Calculated properties

We ran PET-OMat-S (machine-learned potential) on NbPSe (P4/nmm) and found that its elastic constant C44 is 21.80 GPa and its νH is 0.241.
When NiRu2Sn (P4/mmm, tetragonal) is calculated with r2SCAN, the crystal density is 11.03 g/cm³, the average distance from each atom to its closest neighbor is 2.648 angstrom, the cell length a is 4.272 angstrom, the cell parameter along the c axis is 3.131 angstrom and the mean Ru-site bond distance (CN = 12) is 2.773 angstrom.